Computed values

r2SCAN+rVV10 with HSE06 band edges run on Ni (111)–LaScO3 (010) interface finished: barrier height ΦBn = 3.09 eV
r2SCAN+rVV10 with HSE06 band edges run on TaN (110)/single-layer BiOI junction (remark: the sheet didn't stay whole; this method failed a lab check: a barrier's change between two contacts, against spectra) finished: barrier height ΦBn = -0.744 eV
r2SCAN+rVV10 with HSE06 band edges run on P-6m2 TaN(10-11) on Pnma PbCl2(001) (remark: this method failed a lab check: a barrier's change between two metals on one substrate) finished: barrier height ΦBn = 0.56 eV
r2SCAN+rVV10 with HSE06 band edges run on Bi12GeO20 (110) covered by Cu (110) (remark: this method failed a lab check: a barrier's change between two metals on one substrate) finished: barrier height ΦBn = 0.89 eV